Computed values

| Crystal | Symmetry | Theory | Shear elastic modulus [GPa] | E-modulus [GPa] | ν | Density [g cm⁻³] | B [GPa] | Universal elastic anisotropy (A_U) | expt. |
|---|---|---|---|---|---|---|---|---|---|
| Bi3 O7 Ta1 | P-1 | r2SCAN meta-GGA | 49.2 | 124 | 0.25 | 9.30 | 77.6 | 1.3 | Bi3 O7 Ta1 (phase not stated): density 9.327 g/cm³ (from XRD lattice parameters) |